Calculated properties

compound & space group & case & functional & remark & result \\
\hline
MgZn$_{2}$NiO$_{4}$ & No. 65 & - & r²SCAN & - & bulk modulus 191 GPa \\
Mg$_{3}$La$_{3}$Pt$_{2}$Pd & No. 189 & (10$\bar{1}$0) facet, 19.8 Å film & r²SCAN+SOC & - & work function 2.63 eV \\
mu-Nb$_{6}$Ni$_{7}$ & - & (10$\bar{1}$1) facet, 4.1 Å film & HSE06 & - & density of states within about 0.2 eV of the Fermi level 0.796 states/eV per atom \\
YCuP & P-6m2 & (11-20) surface, 7.8 Å film & LDA & - & work function 4.08 eV \\
ordered Mg$_{0.375}$Cd$_{0.25}$Zn$_{0.375}$S & No. 6 & P replacing S (P$_\text{S}$) (site 6 of 8), 1 in 16 & r²SCAN & doubtful: the moment doesn't fit the electron count, so bands are partly filled on this k-mesh & net spin moment of the cell 0.778 μB; largest spin moment on one atom 0.251 μB \\
ordered ZnS$_{0.4}$Se$_{0.6}$ & No. 8 & Fe replacing Zn (Fe$_\text{Zn}$) (site 3 of 3), 1 in 15 & r²SCAN & - & lattice constant a 6.811 Å; lattice constant b 19.63 Å; lattice constant c 3.920 Å; mean distance from the doped site to its 4 nearest neighbours 2.420 Å; change in volume per atom 0.087 % \\
Hf$_{2}$TaNi & No. 123 & - & rev-vdW-DF2 & doubtful: it includes the strain energy of another functional's geometry & formation energy -0.19 eV per atom \\
half-Heusler YPdBi & - & - & TM & - & calculated gap between filled and empty levels 0.073 eV \\
Ta$_{6}$RhPt$_{5}$ & No. 71 & (001) facet, 17.8 Å film & r²SCAN+SOC & - & calculated band gap 0.00 eV \\
tetragonal PdO & No. 131 & neutral Li at an interstitial site (Li$_\text{i}$), 32-atom cell, O-rich & HSE06 & doubtful: it includes the strain energy of another functional's geometry & formation energy -0.09 eV \\
BeHgZnTe3 & Imm2 & (010) surface, 4.3 Å film & r²SCAN & - & electron affinity 3.34 eV \\
LaRuSbO$_{6}$ & No. 149 & (11$\bar{2}$0) facet, 5.3 Å film & N12 & - & ionization potential 5.49 eV \\
Co5NiAl6 & P2/m & (100) surface, 12.0 Å film & PBEsol & - & work function 4.91 eV \\
Sr$_{3}$PbBa$_{2}$B$_{2}$N$_{6}$ & No. 107 & - & r²SCAN & - & median energy of the optical transitions 5.001 eV; energy of mixing from Sr2BaBN3 and Pb2BaBN3 in the P4/mmm structure -37.29 meV/atom \\
Zr$_{3}$Ni$_{2}$Si$_{4}$ & No. 12 & (110) facet, 10.8 Å film & HSE12s & - & density of states within about 0.2 eV of the Fermi level 0.268 states/eV per atom \\
BaAg$_{2}$SiSe$_{2}$Te$_{2}$ & No. 5 & - & r²SCAN & - & hole mass (harmonic mean over directions) 0.373 m_e \\